Computed values

The (11-20) facet of trigonal Cd₃HgTe₄ (cadmium mercury telluride) (space group P3m1) (11.5 Å film) was studied in TM, where its ionization energy equals 5.3 eV.
Within DFT (PBEsol), a neutral N vacancy (next to 3 In, 2 Sc and 1 Y) in YScIn2N4 (space group P2/m) (32-atom cell, from the pure elements) is found to have a defect formation enthalpy ΔHf of 2.5 eV.
Within rev-vdW-DF2, a sheet of Bi2Sb4SeTe8 (space group Cm) (2 layers) is found to have a calculated Eg of 0.4 eV.
Within HSE12, Ta7V6 (space group R-3m) is found to have a density of states N(E) averaged over approximately EF ± 0.4 eV of 0.585 states/eV per atom.
Sb incorporated on the Te sublattice in tetragonal Li₂MgGeTe₄ (space group I-4) (1 in 16) was studied in DFT (PBEsol), where its substitutional energy equals 1.7 eV.
Within r2SCAN meta-GGA, orthorhombic SrBi₂S₄ (strontium bismuth sulfide) (space group Cmcm) is found to have a unit-cell parameter a of 4.037 Å, a b of 13.34 Å and a unit-cell parameter c of 13.70 Å.
A neutral interstitial B atom in tetragonal Mg-Ag-Sn compound MgAgSn (space group I4/mmm) (30-atom cell) was studied in r2SCAN+SOC, where its density of states N(E) averaged over approximately EF ± 0.4 eV equals 0.343 states/eV per atom.
Within DFT-LDA, the (101) facet of tetragonal KTlSe₂ (potassium thallium selenide) (space group I4/mcm) (13.2 Å film) is found to have an ionization energy of 5.1 eV.
As incorporated on the Se sublattice (next to 3 Bi) in trigonal Ba₂Bi₂Se₅ (barium bismuth selenide) (space group P-3m1) (1 in 20) was studied in rVV10 (remark: doubtful: the moment doesn't fit the electron count, so bands are partly filled on this k-mesh), where its net spin magnetic moment per cell equals 0.778 μB and its max. atomic spin moment ms equals 0.277 μB.
trigonal Mg-Y-Pt-Pd compound Mg₃Y₃PtPd₂ (space group P31m) was studied in r2SCAN meta-GGA, where its unit-cell parameter a equals 7.362 Å and its unit-cell parameter c equals 4.133 Å.
trigonal Cd₈Te₃Se₄S (space group P3m1) was studied in Stillinger-Weber (force field), where its Debye temperature (elastic) equals 229.8 K.
Within DFT (PBEsol), monoclinic PbGeN₆Br₂ (space group Pm) is found to have a mean atomic volume of 17 Å³/atom.
monoclinic Pb₂GeBr₆ (space group C2/m) was studied in evGW0@r2SCAN, where its calculated Eg equals 3.3 eV.
Within r2SCAN meta-GGA, orthorhombic Ca₂Nb₂SnGe (calcium niobium tin germanide) (space group Cmcm) is found to have a density of states N(E) averaged over approximately EF ± 0.4 eV of 0.595 states/eV per atom and an excess enthalpy over a mechanical mixture of I4/mmm CaNbGe and I4/mmm CaNbSn of 19.82 meV/atom.
Hg incorporated on the Al sublattice (site 1 of 2) in tetragonal InAl₃P₄ (indium aluminum phosphide) (space group P-4m2) (1 in 12) was studied in HSE06 hybrid DFT, where its calculated max. energy gap near EF equals 1.917 eV and its calculated gap between the highest occupied and lowest unoccupied levels equals 0.000 eV.
Within r2SCAN+D3(BJ), C substituting for O (4-fold site) in tetragonal SrTiO3 (space group I4/mcm) (1 in 24) is found to have a substitutional energy of 8.7 eV.